Computed values

Te substituting for As in Mg2Si2P3As (C2) (1 in 8) was studied in DFT (PBEsol), where its calculated largest energy gap near the Fermi level equals 1.056 eV and its calculated E_gap (HOMO-LUMO) equals 0.000 eV. Cl_S (site 4 of 4) in In5RbS8 (C2/m) (1 in 16) was studied in HSE06 hybrid DFT, where its calculated largest energy gap near the Fermi level equals 2.166 eV and its calculated E_gap (HOMO-LUMO) equals 0.000 eV. Within DFT (PBEsol), BiCa2Sb (R3m) is found to have a C13 of 18.21 GPa, a C33 of 64.72 GPa, a C44 of 19.17 GPa, a Voigt-Reuss-Hill Poisson ratio ν_VRH of 0.317, a longitudinal acoustic velocity (polycrystalline average) of 3.246 km/s and a speed of sound (shear waves, polycrystal) of 1.680 km/s. A neutral H interstitial in Zr5TaSi4 (P4/m) (30-atom cell) was studied in DFT (PBEsol), where its N(E) within ~0.4 eV of EF equals 0.544 states/eV per atom. Within HSE06 hybrid DFT, an InNb3(1 1 0) slab (P4/mmm) (9.6 Å film) is found to have a vacuum work function of 4.71 eV. Within optB88-vdW, NbRu3Ge2 (P4/mmm) (remark: doubtful: it includes the strain energy of another functional's geometry) is found to have a ΔEf of -0.10 eV/atom. Within DFT (PBEsol), Cr_P^{0} (6-fold site) in Cr6MgP4 (P-6m2) (33-atom cell) is found to have a N(E) within ~0.4 eV of EF of 1.016 states/eV per atom, a spin polarisation in the vicinity of the Fermi level of -2.94 % and a highest spin moment of any atom of 0.617 μB. Within r2SCAN meta-GGA, a gamma-NOTa(0 0 1) slab (6.4 Å film) is found to have an average nearest-neighbor distance ⟨dNN⟩ of 1.930 Å, an extent of the slab's atomic coordinates along the surface normal of 4.722 Å and a min. internuclear distance of 1.870 Å. Within HSE06 hybrid DFT, V_S^{0} (next to 2 Cd and 2 Zn) in Cd3S4Zn (Amm2) (32-atom cell, from the pure elements) is found to have an E_form of 3.24 eV. Within HSE06 hybrid DFT, a Ni4Pd(1 1 0) slab (I4/m) (12.0 Å film) is found to have a N(E) within ~0.2 eV of EF of 0.236 states/eV per atom, a spin polarisation in the vicinity of the Fermi level of -6.10 % and a highest spin moment of any atom of 1.030 μB. Within HSE06 hybrid DFT, a neutral H interstitial in HfPtGe (Pnma) (24-atom cell) is found to have a calculated E_gap (HOMO-LUMO) of 0.000 eV. Within HSE06 hybrid DFT, PbSe5Sr4 (I4/m) is found to have a ΔEf of -1.93 eV/atom. Mg2Pd4In3 (P-3m1) was studied in DFT (PBEsol) (remark: without LO-TO splitting), where its ω_max(Γ) equals 244 1/cm. Within optB86b-vdW, V_Ag^{0} (site 1 of 2) in Ag2CdS4Sn (Pm) (32-atom cell, from the pure elements) (remark: doubtful: it includes the strain energy of another functional's geometry) is found to have an E_form of 0.78 eV. A thin (10-10)-oriented layer of Br6NaRb2Rh (about 13 Å thick (on the ordered crystal's own axes), with Cs for the outermost Rb) was studied in HSE06 hybrid DFT, where its ionization potential equals 6.24 eV. Within HSEsol, Li6UO6 (R-3m) is found to have a calculated lowest direct band-gap energy E_dir of 4.142 eV.